Simulation summary

| Crystal | System | Theory | Remark | Result |
|---|---|---|---|---|
| amorphous In-Ga-Zn oxide (In:Ga:Zn = 1:1:2) | O atom (bonded to 4 In at 2.15 to 2.41 Å), defect-free, quenched sample 3 | HSE06 on r2SCAN geometries | such values missed their lab check; a learned potential made the glass | C_Q(¹⁷O) -2.01 MHz |
| amorphous In-Ga-Zn oxide (In:Ga:Zn = 2:1:1) | O atom (bonded to 1 In, 1 Ga and 2 Zn; 3.67 Å from the defect) at an O vacancy holding one H (charge -1; as H on metal; the missing O was bonded to 1 Ga and 2 Zn; nearest metals Zn at 1.6 Å, Ga at 1.6 Å, Zn at 2.2 Å, Zn at 2.6 Å and In at 3.3 Å) | DFT (r2SCAN) | such values missed their lab check; a learned potential made the glass; the structure isn't a minimum in HSE06; it may ionize in a larger cell; metals trap two of the electrons, and in HSE06 such forms are almost never as stable as charge +1 | C_Q(¹⁷O) -3.51 MHz; electric field gradient asymmetry parameter 0.48 |
| underdense amorphous InGaZnO<sub>4</sub> of density 5.53 g/cm³ | O atom (bonded to 2 Ga and 1 Zn at 1.82 to 2.03 Å) (the lower in coupling of 2 such), defect-free, melt-quenched sample 8 | r2SCAN with semicore states | such values missed their lab check; a learned potential made the glass | C_Q(¹⁷O) 5.10 MHz |
| amorphous In-Ga-Zn-O (In:Ga:Zn = 2:1:2) | O atom (bonded to 1 In and 3 Zn; 3.65 Å from the defect) at an O vacancy (charge +2; the missing O was bonded to 2 In and 2 Zn; nearest metals In at 2.4 Å, Zn at 2.7 Å, In at 2.8 Å, Zn at 3.2 Å and In at 3.6 Å) | DFT (r2SCAN) | such values missed their lab check; a learned potential made the glass; includes a lasting rearrangement of the glass | C_Q(¹⁷O) 2.81 MHz; electric field gradient asymmetry parameter 0.64 |